Task: estimate the HSE06 result for P_Si in β-N4Si3 (No. 176) (0 charge state, S = 1/2, symmetry close to C1) (remark: this charge is never the stable one).
Answer: sum of N atomic spin populations 0.37 electrons, sum of P atomic spin populations 0.38 electrons and sum of Si atomic spin populations 0.25 electrons